Calculated properties

compound & space group & system & functional & remark & result \\
\hline
the gas-phase protolysis Zn(C2H5)(OH) + H2O → Zn(OH)2 + C2H6 & - & - & CCSD(T)//ωB97X-D3(BJ) & - & heat of reaction ΔH at 298 K -48.1 kJ/mol \\
cubic RuTi & Pm-3m, No. 221 & chlorine trapped by the ruthenium vacancy, Cl with 4 Ti and 1 Ru neighbors, incl. vacancy formation, μ_Cl from HCl with H$_{2}$ released, μ_Ru from pure Ru & r2SCAN+rVV10 on rescaled r2SCAN geometries & not checked against measurements & solution energy without ZPE correction 4.19 eV; solution energy E$_{sol}$ with r²SCAN ZPE 4.19 eV \\
indium(III) phosphide & - & C–O complex (C$_\text{P}$–O$_\text{P}$), charge 0, atom: C with 4 In at 2.18 to 2.26 Å, part of the defect & HSE06 ΔSCF on r2SCAN geometries & such values missed their lab check; one k-point can split like atoms by about 0.3 eV & C 1s XPS chemical shift vs. C on the P site (q = -1) 0.41 eV \\
α-cristobalite SiO2(101) with 4.9 single silanols per nm² & - & band of the C-C stretch of CH2 bonded to two C (mixed with the rock of CH2 bonded to two C; the 2nd highest in wavenumber of 4 such; one mode per cell) at the reacting site after the step O-H* + Ir(EtCp)(cod) → O-Ir(cod)* + EtCpH (cod = 1,5-cyclooctadiene), 1.6 nm² cell & PBEsol & not checked against measurements; another conformer than in r2SCAN+rVV10; the product may have lower forms; rough, from few k-points & total in-plane IR intensity per cell (both components added) 7.0 km/mol \\
gaseous CF3CF=CH2 & - & name: 2,3,3,3-tetrafluoropropene & G0W0@ωB97X-D3(BJ)//ωB97X-D3(BJ) & - & ionisation energy of occupied level 1, counted from the highest, degenerate levels grouped 11.3 eV; ionisation energy of occupied level 2, counted from the highest, degenerate levels grouped 14.1 eV; ionisation energy of occupied level 3, counted from the highest, degenerate levels grouped 15.4 eV; ionisation energy of occupied level 4, counted from the highest, degenerate levels grouped 15.6 eV; ionisation energy of occupied level 5, counted from the highest, degenerate levels grouped 16.1 eV; ionisation energy of occupied level 6, counted from the highest, degenerate levels grouped 16.3 eV \\
uncoated RuAl(110) substrate & - & ordered monolayer of the carboxylic acid C3H6O2 (R-COOH → RCOO* + ½ H2, R = ethyl), coverage 3.99 molecules nm⁻², 1 per surface cell & rev-vdW-DF2 & this kind of calculation missed its lab check; r2SCAN+rVV10's magnetism here may be an artefact; such changes were mostly too negative & work function change upon coating -1.20 eV \\
hexagonal tungsten carbide & P-6m2, No. 187 & substitutional Bi impurity at the C site (Bi$_\text{C}$) & PBEsol on r2SCAN geometries & not checked against measurements & dissolution energy of Bi with bulk Bi and diamond as reference states 11.45 eV \\
Si$_{3}$H$_{8}$ adsorbed on Si-terminated CoSi$_{2}$(111) precovered with 1.3 iPr-amd per nm² & - & 1.49 nm² cell, iPr-amd: N,N'-diisopropylacetamidinate & RPBE//rev-vdW-DF2 & the same calculation in rev-vdW-DF2 missed its lab check on clean surfaces & surface binding energy of the adsorbate, E$_{b}$ (negative if bound) 0.22 eV \\
HZO & Pc, No. 7 & Y–vacancy complex (Y$_\text{Hf}$–v$_\text{O}$), polar orthorhombic phase, Hf and Zr in alternate (001) planes, charge 0, spin 1/2, on the O site with 2 Hf and 1 Zr at a mean 2.11 Å, about C1 symmetry, nucleus: Zr with 7 O at 2.04 to 2.28 Å, 3.54 Å from the atom with the most spin & r2SCAN on HSE06 geometries & - & quadrupolar coupling constant of ⁹¹Zr 22.3 MHz; spin density integrated over the atom's Voronoi cell 0.007 electrons \\
gas-phase protolysis MoH(NH2)Cp2 + NH3 → Mo(NH2)2Cp2 + H2 & - & - & ωB97M-V//ωB97X-D3(BJ) & this method missed its lab check on transition metals' reaction enthalpies & heat of reaction ΔH at 298 K 60.2 kJ/mol; Gibbs free energy of reaction at 100 °C and 1 bar 75.8 kJ/mol; Gibbs free energy of reaction at 200 °C and 1 bar 79.5 kJ/mol; Gibbs free energy of reaction at 300 °C and 1 bar 82.8 kJ/mol; Gibbs free energy of reaction at 400 °C and 1 bar 85.8 kJ/mol \\
GaN (wurtzite), Zn content 8.33% and Zr content 8.33% of cation sites & - & biaxially strained (+2%) (0001) film, single Ga$_{40}$Zn$_{4}$Zr$_{4}$N$_{48}$ SQS, coherent polarization reversal through the layered hexagonal phase & LDA & not checked against measurements & ferroelectric switching energy barrier 353.3 meV per formula unit; energy of the polarization-reversed state with respect to the starting state, for a fixed dopant arrangement -2.8 meV per formula unit; spontaneous polarization P$_{s}$ (half the switched charge along c) 120.1 μC cm⁻² \\
Ge(100)-(2×1), with one SH and one H on each dimer, and every SH on the same side of the row & - & band of the Ge-S stretch of SH bonded to Ge and Hf (one mode per cell) at the reacting site after the step S-H* + HfCl4 → S-HfCl3* + HCl, 1.3 nm² cell & PBEsol & not checked against measurements; the product may have lower forms & absolute IR intensity A per cell (E-field perpendicular to the surface) 0.5 km/mol \\
zinc telluride & - & Fe interstitial (Fe$_\text{i}$) & HSE06 & - & nearest-neighbour Fe–Zn distance, charge state +2 2.80 Å; nearest-neighbour Fe–Zn distance, charge state +1 2.71 Å \\
clean AlAs(001) in its c(4×4)-β reconstruction & - & reaction H2S(g) → SH* + H* (dissociative adsorption) at the two atoms of one dimer (bare As and bare As), middle dimer of its block, 1.28 nm² cell & transition-state theory on rev-vdW-DF2//r2SCAN+rVV10 & r2SCAN+rVV10 missed its lab check on barriers & decadic logarithm of the rate of passage over the barrier (s⁻¹ per empty site) starting from gas at 1 Torr and 400 °C -4.8; decadic logarithm of the rate of passage over the barrier (s⁻¹ per empty site) starting from gas at 1 Torr and 550 °C -3.3; decadic logarithm of the rate of passage over the barrier (s⁻¹ per empty site) starting from gas at 1 Torr and 700 °C -2.3 \\
SiH(NMe2)3 adsorbed on bare GaN(10-10) & - & adsorbed without dissociation, 1.01/nm² & HSE06-D3//r2SCAN+rVV10 & not checked against measurements; at best metastable, as a reacted form is lower in r2SCAN+rVV10 & adsorption energy, negative when adsorption is favourable -2.28 eV \\
HfCp(NMe2)3 adsorbed on bare θ-TaN(0001), ending in Ta & - & adsorbed without dissociation, 1.12/nm² & r2SCAN+rVV10 & partly dissociated, with a bond stretched by over 18%; the surface is metastable, as it has a lower form & deformation energy of the substrate 0.42 eV; energy cost of distorting the adsorbate from its free geometry to its adsorbed geometry 8.74 eV; interaction energy between the deformed adsorbate and the deformed surface -13.64 eV \\
amorphous Ga-Zn oxide (Ga:Zn = 1:5) & - & Zn atom (bonded to 4 O; 3.59 Å from the defect) at an O vacancy (charge 0; the missing O was bonded to 4 Zn; nearest metals Zn at 1.5 Å, Zn at 1.7 Å, Zn at 2.4 Å, Zn at 2.9 Å and Zn at 3.0 Å) & r2SCAN & not checked against measurements; a learned potential made the glass; includes a lasting rearrangement of the glass; with the core hole its sign may differ & initial-state zinc 1s core-electron binding energy minus its mean value in the film without defects -0.38 eV; ΔE$_{B}$(Zn 1s, initial state) with respect to the same site in the defect-free cell 0.06 eV \\
α-aluminium oxide & R-3c, No. 167 & Mg–Si complex (Mg$_\text{Al}$–Si$_\text{Al}$), charge +1, spin 1/2, about C1 symmetry, nucleus: O with 3 Al at 1.85 to 1.92 Å and 1 Mg at 2.09 Å, 2.68 Å from the atom with the most spin & HSE06 & - & principal component of A(¹⁷O) with the smallest absolute value 1.87 MHz; principal component of A(¹⁷O) with the second-largest magnitude 1.92 MHz; ¹⁷O A-tensor eigenvalue of largest magnitude -11.8 MHz; A$_{iso}$^core(¹⁷O) 3.50 MHz \\
a-HfO$_{2}$ with OH coverage of 6.7 nm⁻² & - & surface O atom (bonded to 2 H and Hf; donating an H bond to Cl, donating an H bond to O; 2.8 Å below the adsorbate-free surface's top heavy atom) beside reacted WCl6 (split into Cl5W (on Hf and O) and Cl (on Hf)), areal coverage of 0.84 per square nanometer & r2SCAN ΔSCF on r2SCAN+rVV10 geometries & its lab check passed, but had no case like this; one small patch, and a learned potential made the glass; other products may be lower & O 1s core-level binding energy (CLBE, from the surface's pre-adsorption vacuum level, aligned to one measured peak) 537.61 eV; O 1s binding energy shift relative to the substrate peak 3.26 eV; initial-state O 1s chemical shift referenced to the substrate signal 1.71 eV; relaxation contribution to the O 1s chemical shift with respect to the substrate peak 1.55 eV \\
aluminum nitride & - & Ga–Zn complex (Ga$_\text{Al}$–Zn$_\text{Al}$), charge +1, spin 1, about Cs symmetry, nucleus: Al with 4 N at 1.87 to 1.90 Å, 3.75 Å from the atom with the most spin, mean of 2 alike & DD-PBE0 on HSE06 geometries & - & ²⁷Al C$_{Q}$ 3.85 MHz; spin density integrated over the atom's Voronoi cell -0.001 electrons \\
a-In-Ga-O (cation ratio In:Ga = 3:1) & - & In atom (bonded to 5 O; 3.52 Å from the defect) at interstitial H (charge -1; as H on metal; nearest metals In at 1.8 Å, In at 2.1 Å, In at 2.3 Å, In at 2.8 Å and In at 3.5 Å) & r2SCAN & not checked against measurements; a learned potential made the glass; usually not the lowest form at this charge; without the cell's charged background, about 0.2 eV higher per unit of positive charge; with the core hole its sign may differ & initial-state indium 1s core-electron binding energy minus its mean value in the film without defects -0.24 eV; ΔE$_{B}$(In 1s, initial state) with respect to the same site in the defect-free cell -0.31 eV \\
Cl substituting for N at the Σ5 (210)[001] symmetric tilt grain boundary in rock-salt TiN & - & one solute atom per 0.80 nm² & RPBE & not checked against measurements; the solute relaxes over 1 Å off that site & segregation energy at the most stable site, relative to a substitutional site in bulk TiN (negative = favorable segregation) -2.39 eV \\
bixbyite indium sesquioxide & - & N–Sn complex (N$_\text{O}$–Sn$_\text{In}$), q = +1, S = 1/2, 6-fold coordinated In site with a mean O–In distance of 2.18 Å, approximate C1 symmetry & DD-PBE0 on HSE06 geometries & - & total spin population on the In atoms 0.00 electrons; total spin population on the N atoms 0.83 electrons; total spin population on the O atoms 0.18 electrons; total spin population on the Sn atoms -0.01 electrons \\
β-Ga2O3 & C2/m & Cl on O's site next to Fe on Ga's site, charge +1, spin 5/2, on the O site with 3 Ga at a mean 1.91 Å and the Ga site with 6 O at a mean 2.00 Å, about C1 symmetry, nucleus: O with 2 Ga at 1.84 to 1.95 Å and 1 Fe at 1.95 Å, 1.95 Å from the atom with the most spin & r2SCAN on HSE06 geometries & in a test radical the isotropic part was over 25% off the all-electron value & ¹⁷O A$_{iso}$ -17.0 MHz; electron–nuclear dipolar coupling constant T for ¹⁷O (A∥ = A$_{iso}$ + 2T) -2.72 MHz \\
α-Ga$_{2}$O$_{3}$ (R-3c) doped with Al on 3.12% of the Ga sites (1.3×10²¹ cm⁻³) & - & periodic charge-neutral doping, pristine r2SCAN lattice constants, SOC not included & HSE06 on r2SCAN geometries & not checked against measurements & conduction band velocity renormalization v/v$_{undoped}$ at the nominal Fermi level for one electron per dopant (corrected for Brillouin-zone folding) 0.99; spectral weight of the unfolded conduction band at the hypothetical E$_{F}$ for n = N$_{dopant}$ 99 %; fraction of conduction-band weight on aluminum at the level one electron per dopant would fill to 0.4 %; contribution of the replaced host atom to the conduction band before doping, at the Fermi level for one electron per dopant 1.6 % \\
a-In-Zn-O (cation ratio In:Zn = 5:1) & - & O atom (neighbours In at 2.01 Å (which has 5 O), In at 2.08 Å (5 O), In at 2.09 Å (6 O)), quenched, defect-free, sample ID 1, 1 eV broadening applied, energy calibrant: measured ZnO peak & LAK with a full core hole on r2SCAN geometries & not checked against measurements; a learned potential made the glass & peak absorption cross section at the oxygen K edge (1st peak out of 3) 1.05 Mb; O K-edge XAS intensity at the top of peak 2 of 3 (as a cross section) 0.84 Mb; peak absorption cross section σ$_{peak}$ at the oxygen K edge (3rd peak out of 3) 0.46 Mb \\
5-coordinate surface site on α-AlF$_{3}$(01-12) & - & reaction Al* + 3 F* + CH3COOH(g) → Al vacancy + AlF2(CH3COO)(g) + HF(g) at a top Al atom (originally bonded to 5 F), 1.92 nm² surface cell & r2SCAN+rVV10 & this method missed its lab check on which materials etch & energy of the overall reaction per atom removed 5.19 eV \\
tetragonal iridium dioxide & P4$_{2}$/mnm, No. 136 & Ga diffusion via vacancies, substitutional on the Ir site, paired with V_Ir & RPBE on r2SCAN geometries & the same calculation in r2SCAN missed its lab check & extrinsic diffusion activation energy (fixed vacancy concentration) 4.15 eV \\
interstitial hydrogen in amorphous indium gallium oxide (In:Ga = 1:5) & - & simulation cell of 180 atoms, sample ID 2 & HISS + transition-state theory with r2SCAN prefactors & a learned potential made the glass; the activation energy is too high, to judge by measurements & log10 D (cm²/s) at 100 °C, E$_{F}$ at the CBM, with trapping in charge state -1 -22.9; log10 D (cm²/s) at 200 °C, E$_{F}$ at the CBM, with trapping in charge state -1 -18.5; log10 D (cm²/s) at 300 °C, E$_{F}$ at the CBM, with trapping in charge state -1 -15.6; log10 D (cm²/s) at 400 °C, E$_{F}$ at the CBM, with trapping in charge state -1 -13.5 \\
aqueous species Zr(C$_{3}$H$_{3}$O$_{4}$)(OH)(H$_{2}$O)$_{4}$²⁺ & - & pentagonal bipyramidal, singlet, ligand bound by 2 carboxyl O, protonated at carboxyl O; ligand, in any protonation state: malonate & ωB97M-V/SMD//B3LYP-D4 with no outer waters & - & lowest Zr–O(carboxyl) Wiberg bond index 0.39; largest Wiberg index of the Zr–O bonds to carboxyl donor atoms 0.59; Wiberg index for the zirconium–hydroxide bond 1.15; smallest Zr–O(water) Wiberg bond index (WBI) 0.34; greatest Zr–O$_{w}$ Wiberg index among the water ligands 0.38 \\
amorphous oxide with a metal composition of In:Ga:Zn = 3:1:2 & - & O atom (bonded to 4 In and 1 Zn; to 3 In and 1 Zn without the defect; 2.88 Å from the defect) at an O vacancy (charge +2; the missing O was bonded to 2 In and 1 Zn; nearest metals Zn at 2.2 Å, In at 2.3 Å, In at 2.4 Å, Zn at 2.7 Å and In at 3.0 Å) & r2SCAN & such values missed their lab check; a learned potential made the glass; includes a lasting rearrangement of the glass & ¹⁷O quadrupolar coupling constant C_Q 2.12 MHz; electric-field-gradient (EFG) asymmetry η 0.22 \\
the aqueous oxidation of the Si-Si bond of Si(SiH3)F2-SiH3 (a cluster model of silicon) by H2O2 & - & 4 further explicit waters, etchant at 1 mol/L, multistep oxidation & ωB97M-V/C-PCM//B3LYP-D4 & this method missed its lab check & largest free energy barrier at 25 °C measured from the reactants or any preceding minimum 66.4 kJ/mol; base-10 logarithm of the per-bond Eyring rate in s⁻¹ at 25 °C and an etchant concentration of 1 mol L⁻¹ 1.2 \\